Relaxed structures from a DFT study of the reaction CH3CH2OH* + O* → CH3CH2O* + OH* on Mo(110) precovered with 10.7 O per nm²

They can include metastable forms and reference structures, such as a clean host or a free molecule. Learned potentials proposed many of the starting structures, and made any amorphous part.

A slab (Mo64O12), relaxed in rev-vdW-DF2 with the first 32 atoms held:
76
Lattice="10.9074 0 0 -3.6358 10.2836 0 0 0 25" pbc="T T F"
Mo 0 0 6
Mo 2.727 0 6
Mo 5.454 0 6
Mo 8.181 0 6
Mo -0.909 2.571 6
Mo 1.818 2.571 6
Mo 4.545 2.571 6
Mo 7.272 2.571 6
Mo -1.818 5.142 6
Mo 0.909 5.142 6
Mo 3.636 5.142 6
Mo 6.363 5.142 6
Mo -2.727 7.713 6
Mo 0 7.713 6
Mo 2.727 7.713 6
Mo 5.454 7.713 6
Mo 0.909 1.285 8.226
Mo 3.636 1.285 8.226
Mo 6.363 1.285 8.226
Mo 9.089 1.285 8.226
Mo 0 3.856 8.226
Mo 2.727 3.856 8.226
Mo 5.454 3.856 8.226
Mo 8.181 3.856 8.226
Mo -0.909 6.427 8.226
Mo 1.818 6.427 8.226
Mo 4.545 6.427 8.226
Mo 7.272 6.427 8.226
Mo -1.818 8.998 8.226
Mo 0.909 8.998 8.226
Mo 3.636 8.998 8.226
Mo 6.363 8.998 8.226
Mo 2.744 0.03 10.431
Mo 0.003 7.74 10.411
Mo -0.877 2.55 10.487
Mo 7.289 2.521 10.469
Mo 1.8 2.582 10.504
Mo 4.544 2.571 10.463
Mo -1.787 5.127 10.462
Mo 3.647 5.108 10.477
Mo 6.394 5.087 10.483
Mo 0.903 5.181 10.46
Mo 5.504 7.639 10.482
Mo -2.681 7.692 10.463
Mo 2.737 7.689 10.457
Mo 4.556 10.218 10.455
Mo -3.603 10.262 10.528
Mo 1.829 10.271 10.46
Mo 1.818 6.535 12.574
Mo 1.022 9.072 12.643
Mo -1.604 9.207 12.625
Mo 9.112 0.925 12.686
Mo 6.417 1.194 12.727
Mo 3.68 1.374 12.682
Mo 8.26 3.491 12.696
Mo 5.52 3.755 12.741
Mo 2.706 3.954 12.691
Mo -0.048 4.123 12.676
Mo 7.392 6.074 12.704
Mo 4.614 6.374 12.742
Mo -0.894 6.707 12.687
Mo 6.593 8.679 12.747
Mo 3.768 8.91 12.657
Mo 0.751 1.555 12.931
O -0.848 2.554 13.705
O -1.739 5.12 13.676
O -2.652 7.723 13.681
O 2.179 0.547 13.828
O 3.054 5.608 13.844
O 10.48 0.064 13.863
O 7.684 0.181 13.921
O 4.954 0.306 13.889
O 6.841 2.803 13.944
O 3.98 3.015 13.9
O 5.948 5.394 13.926
O 5.05 7.986 13.896
